Crystal  Symmetry  Case  Method  Result
Cr3RhS6  #148  tin-for-chromium substitution (site 2 of 2), 1 in 9  OFR2  electronic density of states near the Fermi level (within about 0.4 eV) 0.223 states/eV per atom; degree of spin polarisation around E_F -16.71 %; cell spin magnetic moment 5.188 μB; largest on-site spin moment 2.847 μB
SeTeY2  #194  sulfur-for-selenium substitution, 1 in 8  r²SCAN+D3(BJ)-ATM+SOC  electronic density of states near the Fermi level (within about 0.4 eV) 0.350 states/eV per atom